Calculated properties

crystal & space group & method & Fermi-level density of states [per eV per atom] \\
\hline
orthorhombic Cu2Pt3Pd & Fddd & r2SCAN & 0.98 \\